Calculated properties

ScAgSe2 [P-421m], neutral Sc vacancy, 32-atom cell, from the pure elements by optB88-vdW → defect formation enthalpy ΔHf 5.83 eV
NiC2N2S2 [C2/m], Pt substituting for Ni, 1 in 4 by rVV10 → total magnetization of the cell 6 μB, maximum local spin moment 1.330 μB
LaIrRhSnP [P4/nmm], (100) surface, 8.2 Å film by r2SCAN+SOC → E_vac − EF 3.93 eV
ordered CaMgSi₀.₅Ge₀.₅ [#74] by hybrid DFT (HSE06) → E_form -0.51 eV per atom